First-principles data

CsNbO3 in P21/c, at 600 K
functional: r²SCAN
κL along a in a single 100 nm grain: 1.0 W/(m·K)
phonon thermal conductivity in the b direction inside one 100 nm grain: 0.49 W/(m·K)
c-axis lattice thermal conductivity of a single 100 nm grain: 0.45 W/(m·K)